Relaxed structures from a DFT study of a free-standing 0.98 nm thick (100) film of Nb3Al (Pm-3n); 7 atomic layers, both faces Al/Nb-terminated

They can include metastable forms, forms that only their symmetry keeps from distorting, and reference structures, such as a clean host or a free molecule. Many lattices were held, and may come from another functional.

A film (4 Al and 11 Nb atoms), relaxed in PBEsol:
15
Lattice="5.2049 0 0 0 5.2049 0 0 0 22.8" pbc="T T F"
Al 2.602 2.602 7.588
Nb 1.277 0 7.737
Nb 3.927 0 7.737
Nb 0 2.602 8.793
Nb 2.602 1.295 10.077
Nb 2.602 3.91 10.077
Al 0 0 10.199
Nb 0 2.602 11.4
Al 2.602 2.602 12.601
Nb 1.307 0 12.723
Nb 3.898 0 12.723
Nb 0 2.602 14.007
Nb 2.602 1.325 15.063
Nb 2.602 3.88 15.063
Al 0 0 15.212

A film (4 Al and 11 Nb atoms), relaxed in r2SCAN:
15
Lattice="5.2049 0 0 0 5.2049 0 0 0 22.8" pbc="T T F"
Al 2.602 2.602 7.556
Nb 1.267 0 7.669
Nb 3.938 0 7.669
Nb 0 2.602 8.739
Nb 2.602 1.302 10.075
Nb 2.602 3.903 10.075
Al 0 0 10.166
Nb 0 2.602 11.4
Al 2.602 2.602 12.634
Nb 1.3 0 12.725
Nb 3.904 0 12.725
Nb 0 2.602 14.061
Nb 2.602 1.336 15.131
Nb 2.602 3.869 15.131
Al 0 0 15.244

A film (4 Al and 11 Nb atoms, net moment 1 μB), relaxed in r2SCAN:
15
Lattice="5.2049 0 0 0 5.2049 0 0 0 22.8" pbc="T T F"
Al 2.602 2.602 7.556
Nb 1.273 0 7.662
Nb 3.932 0 7.662
Nb 0 2.602 8.737
Nb 2.602 1.304 10.07
Nb 2.602 3.901 10.07
Al 0 0 10.162
Nb 0 2.602 11.4
Al 2.602 2.602 12.638
Nb 1.298 0 12.73
Nb 3.907 0 12.73
Nb 0 2.602 14.063
Nb 2.602 1.33 15.138
Nb 2.602 3.875 15.138
Al 0 0 15.244
